Calculated properties

* clean Ru(101̄0) single-crystal surface, ordered monolayer of the carboxylic acid C5H10O2 (R-COOH → RCOO* + ½ H2, R = butyl), 4.36 molecules per nm², 1 per cell: rev-vdW-DF2 (remark: this kind of calculation missed its lab check) monolayer thickness (top atom of the uncoated surface to top atom of the molecules, excluding H) 6.6 Å
* Al₃Sc (scandium trialuminide) in Pm3̄m, L12 structure, under a constant hydrostatic pressure of 8 GPa: RPBE cell length a 4.025 Å; vs lab value: Al3Sc (Cu3Au type, Pm-3m) at ambient pressure: a = 4.1 Å
* InF3(01-12), reaction In* + 3 F* + PEt3(g) → In vacancy + InF3(PEt3)(g) at a top In atom (originally bonded to 6 F), 1.17 nm² cell: rev-vdW-DF2//r²SCAN+rVV10 (remark: not checked against measurements) overall reaction energy per atom removed 2.56 eV
* AlN (aluminum nitride) in P6₃mc, brittle cleavage along a (101̄0) sheet of Bi solutes occupying N lattice sites, wurtzite structure, 1.62 Bi per nm² or 1 per 4 primitive cells of the plane, neutral cell, cut between atomic planes 1.79 Å apart, with Al and N outermost on both sides: PBEsol on rescaled r²SCAN geometries (remark: not checked against measurements; may depend on the slab's thickness) relaxed ΔW_sep per Bi atom (bulk-to-surface E_seg, negative if embrittling) -7.25 eV, change in relaxed work of separation ΔW_sep/W_sep,0 relative to the pure crystal -39.9 %, ideal work of separation to form two relaxed surfaces 2.82 J/m2
* H₂ on Al/Rh-terminated RhAl(110) with 6.9 preadsorbed Cl atoms/nm², 1.01 nm² cell: rev-vdW-DF2 (remark: this method missed its lab check on clean surfaces; it may split as it lands) change in adsorbate binding energy from the clean surface (positive = weakened, negative = strengthened) 0.19 eV
* HfSiO₄ glass, reaction Si-O + HCl → Si-Cl + H-O of one molecule with one Si-O bond, at one 1.61 Å bond picked for a low transition state, with the attacked Si bonded to 4 O, and the leaving O to 1 Si and 1 Hf at an angle of 109° to the bond, before the molecule comes: r²SCAN+rVV10 (remark: a learned potential made the glass) q_Bader(attacked Si) 3.23 e, net Bader charge on the departing O -1.46 e
* single interstitial Rh atom in a-Ga₂O₃, charge +2, mean over cells' lowest sites: r2SCAN (remark: a learned potential made the glass) Q_B(Rh) 0.96 e, net spin moment 1 μ_B
* NbP in I41md, free-standing 1.09 nm thick (112) film, 10 atomic layers, unlike faces with the top one Nb-terminated, with 3.4 O atoms/nm² adsorbed in an ordered layer on the top face, 300 K, current along [11-1]: r2SCAN (remark: not checked against measurements) Sharvin conductance per unit width 2.18 G₀/nm, area-specific ballistic conductance G_bal/A 0.154 ×10¹⁵ S/m², ballistic conductance per unit area normalised by its bulk value 4.36, σ/σ_bulk (same constant τ) 2.32
* hydroxylated monoclinic HfO2(-111), with 2.3 terminal OH and 2.3 bridging OH per nm², one impact of a neutral 25 eV Ar atom, incident along the normal, on a line that passes 0.89 Å from O 1.8 Å below the top and 1.97 Å from O 1.3 Å below the top, slab at 0 K: r²SCAN molecular dynamics (remark: not checked against measurements; the total energy wasn't well conserved; one trajectory, not a mean) E_kin(reflected Ar) 2.92 eV, retained energy fraction of reflected Ar 11.7 %
* the aqueous cleavage of the Si-N bond of Si(NH2)3-NH2 (a cluster model of silicon nitride) by water, no further explicit waters, etchant at 1 mol/L, associative path: PBE0-D3(BJ)/SMD//B3LYP-D4 (remark: this method missed its lab check; the change with temperature is unreliable; ωB97M-V's Si-N barriers are far below those from measured etch rates) log₁₀(k_TST/s⁻¹) per bond (pure H₂O, 80 °C) -2.3, log₁₀(k_TST/s⁻¹) per bond (pure H₂O, 160 °C) -0.2
* H₃PO₄-aided Si-O hydrolysis step in aqueous etching of Sn silicate (cluster model Si(OH)₃-OSn(OH)₃), 3 further explicit waters, etchant at 1 mol/L, associative path: ωB97M-V/C-PCM//B3LYP-D4 (remark: this method missed its lab check; the change with temperature is unreliable; the metal has fewer neighbors than in many solids, so may react far more easily than its film; the metal may hold too few waters; forms with a further bridge, which can be much lower, were left out) lg(k/s⁻¹) per bond from Eyring theory at 80 °C and c(etchant) = 1 mol/L 1.2, lg(k/s⁻¹) per bond from Eyring theory at 160 °C and c(etchant) = 1 mol/L 3.2
* 4H-silicon carbide, Fᵢ–Cl_C center, on the hexagonal site of C, net spin 1 μB at charge +1 and 0 μB at charge 0: HISS (remark: such values missed their lab check) structural relaxation energy of the q = +1 state from the atomic positions of the q = 0 state 0.54 eV, S_HR in charge state +1, from the geometry of charge state 0 8.4, ħω_eff, charge state q = +1, along the +1/0 configuration coordinate 59 meV, structural relaxation energy of the q = 0 state from the atomic positions of the q = +1 state 0.36 eV, S_HR in charge state 0, from the geometry of charge state +1 5.5, ħω_eff, charge state q = 0, along the +1/0 configuration coordinate 58 meV
* extra Ga atom in low-density amorphous SiO₂, charge 0, mean over cells' lowest sites: r2SCAN (remark: the glass is a bond-switching model) Q_B(Ga) 0.12 e, net spin moment 1 μ_B
* H_i near the interfaces of the ZrO₂/SiO₂/Si(001) stack, 0.3 Å into the amorphous SiO2 from interface 4, the lower (001) face of Si against SiO2, bonded to 1 O at charge +1, bonded to 1 Si at charge -1: HSE06 (remark: one site in one model; one charge is only metastable; its depth differs with its charge; this method missed its lab check; includes rebonding) defect level for the vertical transition from charge 0 to -1, measured from the silicon valence band edge 0.76 eV, relaxation energy after the vertical transition from charge 0 to -1 1.04 eV, configuration coordinate displacement ΔQ for the 0/-1 transition 11.9 amu^½ Å
* antipolar Pbca phase of HfO₂ with 12.5% of the cations replaced by La, another 6.25% by Si and 3.12% of the O atoms removed for charge compensation, stress-free, one quasi-random Hf26La4Si2O62 cell: r²SCAN+rVV10 effective coordination number of oxygen 2.9, average length of bonds to O 2.081 Å
* amorphous In-Ga oxide (In:Ga = 1:1), Ga atom (bonded to 5 O at 1.88 to 2.06 Å), defect-free, quenched sample 8: HSE06 on r²SCAN geometries (remark: such values missed their lab check; a learned potential made the glass; the sign means little, as η is near 1) ⁷¹Ga QCC (C_Q) -16.5 MHz
* α-cristobalite SiO₂(101) with an F coverage of 4.9 nm⁻², ligand transfer F* + B(CH3)3 → CH3* + BF(CH3)2, which hands CH3 to a top Si atom (originally bonded to 3 O and 1 F), 1.63 nm² cell: ωB97M-V//r²SCAN+rVV10 with a CCSD(T) cluster correction (remark: not checked against measurements) adsorption energy of the unreacted molecule (negative = exothermic) -0.32 eV, reaction energy from the separated reactants to the separated products -0.19 eV, energy change from the separated reactants to the products as adsorbed, desorption not included -0.55 eV, E_des of the gaseous product 0.36 eV
* monoclinic zirconium dioxide in P2₁/c, N_O–N_O center, charge +2, at a 3-fold site of O, C1 symmetry: PBEsol at r²SCAN's lattice (remark: the ground state's spin is unsure) N–N bond length at the defect 1.258 Å
* reconstructed, fluorinated rutile TiO₂(110) surface with both terminal and bridging F, in which 5.2 O per nm² have each been replaced by 2 F, removal of one surface atom as TiF4(g), 1.15 nm² cell: r²SCAN+rVV10 (remark: not checked against measurements; a rebuilt layer, which a real surface needn't reach; an upper bound; sensitive to the slab's thickness) ΔE_rem (minimum over sites found, any ligands supplied by the surface) 3.00 eV
* surface reaction CH₃C(CH)O_ads → CH₂C(CH)O_ads + H_ads on RuAl(110), Al/Ru termination: harmonic transition-state theory on RPBE//rev-vdW-DF2 log10(k_f/s⁻¹) at 200 °C 5.8, log10(k_f/s⁻¹) at 300 °C 7.0, log10(k_f/s⁻¹) at 400 °C 7.9, log10 of the reverse rate constant in s⁻¹ at 300 °C, per site at unit coverages 7.0
* complex of added hydrogen and a trivalent carbon center (back-bonded to three Si) near the interface in structural model 4 of SiO₂-covered polar-face 4H-SiC, 0.9 Å into the 4H-SiC from interface 2, the C face, (000-1), of 4H-SiC against SiO2: HSE06 (remark: one site in one model; shallow levels aren't counted; a lower structure may be missing) most stable charge state from the VBM to the CBM of 4H-SiC 0.00 e
* rearranged form of amorphous Al2O3 with OH, then modified (added HF: 1.8 per nm²), recoil ejection of AlF2 from the surface, kick along the outward normal to the group AlF2 as a whole, which has 2 Al-O bonds to the surface and whose Al lies 1.68 Å below the highest atom, 1.11 nm² cell at 0 K: r2SCAN (remark: a learned potential made the glass) mean d_Al-O to the surface prior to the kick 1.79 Å, average length of the Al-F bonds within the group before the kick 1.67 Å, initial net Bader charge of the group 0.77 e, QTAIM charge of the kicked Al atom prior to the kick 2.49 e, mean Bader charge on the bonded O neighbors before the kick -1.67 e
* amorphous In-Zn mixed oxide with a molar In-to-Zn ratio of 1:5, Zn atom (neighbours O at 1.87, 1.92, 2.11 and 2.17 Å; nearest metal Zn at 3.07 Å; 2.75 Å from the defect) at interstitial H (charge +1; as a hydroxyl; nearest metals Zn at 2.3 Å, Zn at 2.4 Å, Zn at 2.8 Å, Zn at 2.8 Å and Zn at 2.8 Å): HSE06 on r²SCAN geometries (remark: such values missed their lab check; a learned potential made the glass; the sign means little, as η is near 1) ⁶⁷Zn quadrupolar coupling constant C_Q -42.5 MHz, electric field gradient asymmetry parameter 0.87
* Ir(111) surface with a 1/4 ML (2×2) oxygen overlayer in fcc hollow sites, C atom (bonded to O and Co; one of 4 alike) of intact adsorbed dicobalt hexacarbonyl tert-butylacetylene, coverage 0.98 per nm²: RPBE ΔSCF on r²SCAN+rVV10 geometries (remark: its lab check passed, but had no case like this; at best metastable, as a reacted form is lower; a charge-transfer final state, so the main line may lie higher) C 1s core-level binding energy relative to E_F (calibrated against one experimental peak) 286.24 eV